Calculated properties

At the a collision-limit estimate on r2SCAN-D4//PBE0-D3(BJ) level, the gas-phase reaction [Y(OiPr)3]2 → 2 Y(OiPr)3 (remark: not checked against measurements) shows an upper limit of log10 k∞ (k∞ in s⁻¹) at 200 °C of -7.5, an upper limit of log10 k∞ (k∞ in s⁻¹) at 300 °C of -2.0 and an upper limit of log10 k∞ (k∞ in s⁻¹) at 400 °C of 1.8. According to a collision-limit estimate on PBE0-D3(BJ), the gas-phase reaction [AlH2(vinyl)]2 → 2 AlH2(vinyl) (remark: not checked against measurements) has an upper limit of log10 k∞ (k∞ in s⁻¹) at 200 °C of 3.3, an upper limit of log10 k∞ (k∞ in s⁻¹) at 300 °C of 6.1 and an upper limit of log10 k∞ (k∞ in s⁻¹) at 400 °C of 8.1. According to a collision-limit estimate on ωB97M(2)//PBE0-D3(BJ), the gas-phase reaction SeH(SiH3) → SeH + SiH3 (remark: not checked against measurements) has an upper limit of log10 k∞ (k∞ in s⁻¹) at 200 °C of -18.6, an upper limit of log10 k∞ (k∞ in s⁻¹) at 300 °C of -12.4 and an upper limit of log10 k∞ (k∞ in s⁻¹) at 400 °C of -8.1. According to a collision-limit estimate on ωB97M(2)//PBE0-D3(BJ), the gas-phase reaction Co(dmp)2 → Co(dmp) + dmp (dmp: 3-dimethylaminopropyl) (remark: not checked against measurements; far from the other functionals; a ground state's spin is unsure) has an upper limit of log10 k∞ (k∞ in s⁻¹) at 200 °C of -15.8, an upper limit of log10 k∞ (k∞ in s⁻¹) at 300 °C of -9.1 and an upper limit of log10 k∞ (k∞ in s⁻¹) at 400 °C of -4.3. At the a collision-limit estimate on r2SCAN-D4//PBE0-D3(BJ) level, the gas-phase reaction TiCl3(OMe) → TiCl2(OMe) + Cl (remark: not checked against measurements) shows an upper limit of log10 k∞ (k∞ in s⁻¹) at 200 °C of -27.9, an upper limit of log10 k∞ (k∞ in s⁻¹) at 300 °C of -19.9 and an upper limit of log10 k∞ (k∞ in s⁻¹) at 400 °C of -14.2. At the a collision-limit estimate on r2SCAN-D4//PBE0-D3(BJ) level, the gas-phase reaction SiCl2(OH)2 → SiCl(OH)2 + Cl (remark: not checked against measurements) shows an upper limit of log10 k∞ (k∞ in s⁻¹) at 200 °C of -34.1, an upper limit of log10 k∞ (k∞ in s⁻¹) at 300 °C of -25.1 and an upper limit of log10 k∞ (k∞ in s⁻¹) at 400 °C of -18.8. According to a collision-limit estimate on r2SCAN-D4//PBE0-D3(BJ), the gas-phase reaction Lu(OEt)3 → Lu(OEt)2 + OEt (remark: not checked against measurements) has an upper limit of log10 k∞ (k∞ in s⁻¹) at 200 °C of -28.2, an upper limit of log10 k∞ (k∞ in s⁻¹) at 300 °C of -20.1 and an upper limit of log10 k∞ (k∞ in s⁻¹) at 400 °C of -14.4. According to a collision-limit estimate on ωB97M-V//PBE0-D3(BJ), the gas-phase reaction BMe3 → BMe2 + Me (remark: not checked against measurements) has an upper limit of log10 k∞ (k∞ in s⁻¹) at 200 °C of -29.7, an upper limit of log10 k∞ (k∞ in s⁻¹) at 300 °C of -21.2 and an upper limit of log10 k∞ (k∞ in s⁻¹) at 400 °C of -15.2. At the a collision-limit estimate on CCSD(T)//PBE0-D3(BJ) level, the gas-phase reaction TaF4(NHtBu) → TaF4 + NHtBu (remark: not checked against measurements) shows an upper limit of log10 k∞ (k∞ in s⁻¹) at 200 °C of -23.5, an upper limit of log10 k∞ (k∞ in s⁻¹) at 300 °C of -15.8 and an upper limit of log10 k∞ (k∞ in s⁻¹) at 400 °C of -10.5. According to a collision-limit estimate on ωB97M(2)//PBE0-D3(BJ), the gas-phase reaction GaMe2(NEtMe) → GaMe(NEtMe) + Me (remark: not checked against measurements) has an upper limit of log10 k∞ (k∞ in s⁻¹) at 200 °C of -18.1, an upper limit of log10 k∞ (k∞ in s⁻¹) at 300 °C of -11.8 and an upper limit of log10 k∞ (k∞ in s⁻¹) at 400 °C of -7.3. At the a collision-limit estimate on PBE0-D3(BJ) level, the gas-phase reaction ZnCl(OEt) → ZnCl + OEt (remark: not checked against measurements) shows an upper limit of log10 k∞ (k∞ in s⁻¹) at 200 °C of -17.0, an upper limit of log10 k∞ (k∞ in s⁻¹) at 300 °C of -10.8 and an upper limit of log10 k∞ (k∞ in s⁻¹) at 400 °C of -6.5. At the a collision-limit estimate on r2SCAN-D4//PBE0-D3(BJ) level, the gas-phase reaction AlEtCl2 → AlCl2 + Et (remark: not checked against measurements) shows an upper limit of log10 k∞ (k∞ in s⁻¹) at 200 °C of -13.4, an upper limit of log10 k∞ (k∞ in s⁻¹) at 300 °C of -7.7 and an upper limit of log10 k∞ (k∞ in s⁻¹) at 400 °C of -3.7. At the a collision-limit estimate on r2SCAN-D4//PBE0-D3(BJ) level, the gas-phase reaction InH2 → InH + H (remark: not checked against measurements) shows an upper limit of log10 k∞ (k∞ in s⁻¹) at 200 °C of -2.2, an upper limit of log10 k∞ (k∞ in s⁻¹) at 300 °C of 0.8 and an upper limit of log10 k∞ (k∞ in s⁻¹) at 400 °C of 3.0. At the a collision-limit estimate on ωB97M(2)//PBE0-D3(BJ) level, the gas-phase reaction Sr(tfac)2 → Sr(tfac) + tfac (tfac: trifluoroacetylacetonato) (remark: not checked against measurements) shows an upper limit of log10 k∞ (k∞ in s⁻¹) at 200 °C of -35.4, an upper limit of log10 k∞ (k∞ in s⁻¹) at 300 °C of -25.6 and an upper limit of log10 k∞ (k∞ in s⁻¹) at 400 °C of -18.7. According to a collision-limit estimate on ωB97M-V//PBE0-D3(BJ), the gas-phase reaction Ru(CO)4(PF3) → Ru(CO)4 + PF3 (remark: not checked against measurements) has an upper limit of log10 k∞ (k∞ in s⁻¹) at 200 °C of 2.7, an upper limit of log10 k∞ (k∞ in s⁻¹) at 300 °C of 5.5 and an upper limit of log10 k∞ (k∞ in s⁻¹) at 400 °C of 7.5. According to a collision-limit estimate on r2SCAN-D4//PBE0-D3(BJ), the gas-phase reaction In(SiMe3)Cl2 → InCl2 + SiMe3 (remark: not checked against measurements) has an upper limit of log10 k∞ (k∞ in s⁻¹) at 200 °C of -9.9, an upper limit of log10 k∞ (k∞ in s⁻¹) at 300 °C of -4.9 and an upper limit of log10 k∞ (k∞ in s⁻¹) at 400 °C of -1.5. At the a collision-limit estimate on r2SCAN-D4//PBE0-D3(BJ) level, the gas-phase reaction GaH2(NiPr2) → GaH2 + NiPr2 (remark: not checked against measurements) shows an upper limit of log10 k∞ (k∞ in s⁻¹) at 200 °C of -14.7, an upper limit of log10 k∞ (k∞ in s⁻¹) at 300 °C of -8.8 and an upper limit of log10 k∞ (k∞ in s⁻¹) at 400 °C of -4.7. At the a collision-limit estimate on r2SCAN-D4//PBE0-D3(BJ) level, the gas-phase reaction GaH3 → GaH2 + H (remark: not checked against measurements) shows an upper limit of log10 k∞ (k∞ in s⁻¹) at 200 °C of -19.2, an upper limit of log10 k∞ (k∞ in s⁻¹) at 300 °C of -12.9 and an upper limit of log10 k∞ (k∞ in s⁻¹) at 400 °C of -8.4. At the a collision-limit estimate on ωB97M-V//PBE0-D3(BJ) level, the gas-phase reaction Ti(NH2)(OMe)3 → Ti(NH2)(OMe)2 + OMe (remark: not checked against measurements; unsure, as CCSD(T) disagrees) shows an upper limit of log10 k∞ (k∞ in s⁻¹) at 200 °C of -22.4, an upper limit of log10 k∞ (k∞ in s⁻¹) at 300 °C of -15.2 and an upper limit of log10 k∞ (k∞ in s⁻¹) at 400 °C of -10.1. At the a collision-limit estimate on ωB97M-V//PBE0-D3(BJ) level, the gas-phase reaction Si(GeH3)(NMe2)3 → Si(NMe2)3 + GeH3 (remark: not checked against measurements) shows an upper limit of log10 k∞ (k∞ in s⁻¹) at 200 °C of -15.7, an upper limit of log10 k∞ (k∞ in s⁻¹) at 300 °C of -9.6 and an upper limit of log10 k∞ (k∞ in s⁻¹) at 400 °C of -5.4. According to a collision-limit estimate on PBE0-D3(BJ), the gas-phase reaction InCpCl2 → InCpCl + Cl (remark: not checked against measurements) has an upper limit of log10 k∞ (k∞ in s⁻¹) at 200 °C of -21.8, an upper limit of log10 k∞ (k∞ in s⁻¹) at 300 °C of -15.0 and an upper limit of log10 k∞ (k∞ in s⁻¹) at 400 °C of -10.2. At the a collision-limit estimate on r2SCAN-D4//PBE0-D3(BJ) level, the gas-phase reaction Ni(PMe3)3 → Ni(PMe3)2 + PMe3 (remark: not checked against measurements) shows an upper limit of log10 k∞ (k∞ in s⁻¹) at 200 °C of 0.5, an upper limit of log10 k∞ (k∞ in s⁻¹) at 300 °C of 3.6 and an upper limit of log10 k∞ (k∞ in s⁻¹) at 400 °C of 5.8. At the a collision-limit estimate on r2SCAN-D4//PBE0-D3(BJ) level, the gas-phase reaction MnCp(C2H4)(CO)2 → MnCp(C2H4)(CO) + CO (remark: not checked against measurements) shows an upper limit of log10 k∞ (k∞ in s⁻¹) at 200 °C of -1.2, an upper limit of log10 k∞ (k∞ in s⁻¹) at 300 °C of 2.3 and an upper limit of log10 k∞ (k∞ in s⁻¹) at 400 °C of 4.8. At the a collision-limit estimate on r2SCAN-D4//PBE0-D3(BJ) level, the gas-phase reaction HfCl → Hf + Cl (remark: not checked against measurements; spin-orbit coupling is treated only roughly; the program warned about an electronic state) shows an upper limit of log10 k∞ (k∞ in s⁻¹) at 200 °C of -37.6, an upper limit of log10 k∞ (k∞ in s⁻¹) at 300 °C of -28.5 and an upper limit of log10 k∞ (k∞ in s⁻¹) at 400 °C of -22.1. According to a collision-limit estimate on ωB97M-V//PBE0-D3(BJ), the gas-phase reaction BCl3(SMe2) → BCl3 + Me2S (remark: not checked against measurements; at the collision or kT/h limit) has an upper limit of log10 k∞ (k∞ in s⁻¹) at 400 °C of 13.1. According to a collision-limit estimate on r2SCAN-D4//PBE0-D3(BJ), the gas-phase reaction B(iPr)3 → B(iPr)2 + iPr (remark: not checked against measurements) has an upper limit of log10 k∞ (k∞ in s⁻¹) at 200 °C of -18.4, an upper limit of log10 k∞ (k∞ in s⁻¹) at 300 °C of -11.5 and an upper limit of log10 k∞ (k∞ in s⁻¹) at 400 °C of -6.7. According to a collision-limit estimate on ωB97M-V//PBE0-D3(BJ), the gas-phase reaction NbHF4 → NbF4 + H (remark: not checked against measurements) has an upper limit of log10 k∞ (k∞ in s⁻¹) at 200 °C of -8.3, an upper limit of log10 k∞ (k∞ in s⁻¹) at 300 °C of -3.9 and an upper limit of log10 k∞ (k∞ in s⁻¹) at 400 °C of -0.9. At the a collision-limit estimate on ωB97M(2)//PBE0-D3(BJ) level, the gas-phase reaction Fe(dmap)2 → Fe(dmap) + dmap (dmap: 1-dimethylamino-2-propoxo) (remark: not checked against measurements; the functionals disagree widely; a ground state's spin is unsure) shows an upper limit of log10 k∞ (k∞ in s⁻¹) at 200 °C of -30.4, an upper limit of log10 k∞ (k∞ in s⁻¹) at 300 °C of -21.4 and an upper limit of log10 k∞ (k∞ in s⁻¹) at 400 °C of -15.0. According to a collision-limit estimate on ωB97M(2)//PBE0-D3(BJ), the gas-phase reaction [ZnCl2]2 → 2 ZnCl2 (remark: not checked against measurements) has an upper limit of log10 k∞ (k∞ in s⁻¹) at 200 °C of 7.1, an upper limit of log10 k∞ (k∞ in s⁻¹) at 300 °C of 8.7 and an upper limit of log10 k∞ (k∞ in s⁻¹) at 400 °C of 9.9. According to a collision-limit estimate on r2SCAN-D4//PBE0-D3(BJ), the gas-phase reaction LaCp2(tBu) → LaCp2 + tBu (remark: not checked against measurements) has an upper limit of log10 k∞ (k∞ in s⁻¹) at 200 °C of -2.4, an upper limit of log10 k∞ (k∞ in s⁻¹) at 300 °C of 1.4 and an upper limit of log10 k∞ (k∞ in s⁻¹) at 400 °C of 4.2. According to a collision-limit estimate on ωB97M-V//PBE0-D3(BJ), the gas-phase reaction WF5(NEt2) → WF5 + NEt2 (remark: not checked against measurements; unsure, as CCSD(T) disagrees) has an upper limit of log10 k∞ (k∞ in s⁻¹) at 200 °C of -10.7, an upper limit of log10 k∞ (k∞ in s⁻¹) at 300 °C of -5.3 and an upper limit of log10 k∞ (k∞ in s⁻¹) at 400 °C of -1.4. At the a collision-limit estimate on ωB97M(2)//PBE0-D3(BJ) level, the gas-phase reaction [Sn(OH)2]2 → 2 Sn(OH)2 (remark: not checked against measurements) shows an upper limit of log10 k∞ (k∞ in s⁻¹) at 200 °C of 1.6, an upper limit of log10 k∞ (k∞ in s⁻¹) at 300 °C of 4.5 and an upper limit of log10 k∞ (k∞ in s⁻¹) at 400 °C of 6.6.